DFT results

Si dangling bond (Si_3≡Si•) with added H near the Al2O3/Si(001) interface, 0.9 Å deep in Si, interface 1, top Al2O3/Si(001) interface | DFT (r2SCAN) (remark: one site in one model; a lower structure may be missing; the same calculation in HSE06 missed its lab check) | energy gained on binding H from an interstitial site 7.9 Å deep in the Si (positive if bound), with EF at the Si valence-band maximum: 1.91 eV | energy released on capture of an interstitial H atom from 7.9 Å inside the Si with the Fermi level midway between the VBM and CBM of Si: 2.29 eV | energy cost of moving the bound H to an interstitial site 7.9 Å into the Si when the Fermi level lies at the Si conduction band minimum (CBM): 1.88 eV